{"compound": "epsilon-copper(I) antimonide", "space_group": "#59", "system": "(100)-oriented surface, film thickness 4.3 Å", "method": "r²SCAN", "surface energy γ [J/m2]": 0.8}
{"compound": "LaSi₂NbO₈", "space_group": "#119", "system": "(100)-oriented surface, film thickness 10.3 Å", "method": "r²SCAN", "remark": "doubtful: it includes the strain energy of another functional's geometry", "surface energy γ [J/m2]": 0.5}
{"compound": "PtGeO₃", "space_group": "#9", "system": "(010)-oriented surface, film thickness 5.9 Å", "method": "MACE-MPA-0 (machine-learned potential)", "surface energy γ [J/m2]": 1.1}
{"compound": "CdAl₂", "space_group": "#71", "system": "(100)-oriented surface, film thickness 10.1 Å", "method": "GGA-PBEsol", "surface energy γ [J/m2]": 0.8}
{"compound": "TaMo", "space_group": "#65", "system": "(010)-oriented surface, film thickness 14.0 Å", "method": "LDA", "remark": "doubtful: it includes the strain energy of another functional's geometry", "surface energy γ [J/m2]": 3.1}
{"compound": "C7Si", "space_group": "P3m1", "system": "(11-20) surface, 6.6 Å film", "method": "GGA-PBE", "remark": "doubtful: it includes the strain energy of another functional's geometry", "surface energy γ [J/m2]": 1.9}
{"compound": "epsilon-dititanium nitride", "space_group": "#136", "system": "(001)-oriented surface, film thickness 7.5 Å", "method": "r²SCAN", "remark": "doubtful: it includes the strain energy of another functional's geometry", "surface energy γ [J/m2]": 2.9}
{"compound": "HfZrC₂", "space_group": "#123", "system": "(110)-oriented surface, film thickness 11.6 Å", "method": "PET-OMAD-S (machine-learned potential)", "surface energy γ [J/m2]": 1.8}
{"compound": "MgO", "space_group": "P42/mnm", "system": "(100) surface, 8.3 Å film", "method": "AM05", "remark": "doubtful: it includes the strain energy of another functional's geometry", "surface energy γ [J/m2]": 1.0, "lab value": "MgO (Fm-3m): surface energy = 1.15 J/m² (single crystal, (100) face, 298 K, in air, cleavage)"}
{"compound": "Ga₃PAsSb", "space_group": "#156", "system": "(112̄0)-oriented surface, film thickness 4.1 Å", "method": "GGA-PBEsol", "surface energy γ [J/m2]": 0.5}
{"compound": "SnGeTe₂", "space_group": "#8", "system": "(010)-oriented surface, film thickness 6.4 Å", "method": "revPBE", "surface energy γ [J/m2]": 0.3}
{"compound": "TiGe₂O₆", "space_group": "#5", "system": "(001)-oriented surface, film thickness 17.6 Å", "method": "revTPSS", "remark": "doubtful: it includes the strain energy of another functional's geometry", "surface energy γ [J/m2]": 0.4}
{"compound": "tetragonal hafnium(II) hydride", "system": "(100)-oriented surface, film thickness 8.7 Å", "method": "PET-MAD-S 1.6 (machine-learned potential)", "surface energy γ [J/m2]": 2.1}
{"compound": "L12 Fe₃Ga", "system": "(111)-oriented surface, film thickness 8.4 Å", "method": "PET-OMat-S (machine-learned potential)", "surface energy γ [J/m2]": 1.8}
{"compound": "NaReO4", "space_group": "I41/a", "system": "(001) surface, 8.7 Å film", "method": "r²SCAN", "surface energy γ [J/m2]": 0.2}
{"compound": "iron tetraboride (FeB₄)", "space_group": "#58", "system": "(010)-oriented surface, film thickness 10.5 Å", "method": "GGA-PBE", "remark": "doubtful: it includes the strain energy of another functional's geometry", "surface energy γ [J/m2]": 3.4}
{"compound": "Sn₂Si₃C₄Ge", "space_group": "#160", "system": "(112̄0)-oriented surface, film thickness 6.8 Å", "method": "LDA", "remark": "doubtful: it includes the strain energy of another functional's geometry", "surface energy γ [J/m2]": 1.5}
{"compound": "nickel (Ni)", "space_group": "#225", "system": "(111)-oriented surface, film thickness 4.0 Å", "method": "EAM (force field)", "surface energy γ [J/m2]": 1.4, "lab value": "Ni (Fm-3m): mean surface energy = 1.82 J/m²"}
{"compound": "Y₂AlSnGe₂", "space_group": "#12", "system": "(100)-oriented surface, film thickness 5.2 Å", "method": "PET-MAD-S 1.6 (machine-learned potential)", "surface energy γ [J/m2]": 1.3}
{"compound": "BiSi₂NbO₈", "space_group": "#119", "system": "(100)-oriented surface, film thickness 10.2 Å", "method": "r²SCAN", "surface energy γ [J/m2]": 0.5}
{"compound": "yttrium hypocarbide electride", "system": "(112̄0)-oriented surface, film thickness 3.6 Å", "method": "GGA-PBE", "surface energy γ [J/m2]": 1.1}
{"compound": "tungsten digermanide (WGe₂)", "space_group": "#139", "system": "(100)-oriented surface, film thickness 14.9 Å", "method": "GGA-PBEsol", "surface energy γ [J/m2]": 2.2}
{"compound": "Cd5SeTe4", "space_group": "R3m", "system": "(010) surface, 9.1 Å film", "method": "GGA-PBEsol", "surface energy γ [J/m2]": 0.3}
{"compound": "TiIrSi₂", "space_group": "#11", "system": "(010)-oriented surface, film thickness 4.0 Å", "method": "GGA-PBE", "surface energy γ [J/m2]": 1.5}